crystal; system; functional; remark; 2D stress along the axis of the metal–oxygen chains, tensile taken as positive [N/m]; σ_2D along the halogen-bridged axis (tensile > 0) [N/m]
ML NbOBr2 (structure type: NbOI2); subjected to -1% biaxial strain, after structural optimization of a polar input geometry; r²SCAN+rVV10; not checked against measurements; -1.27; -0.80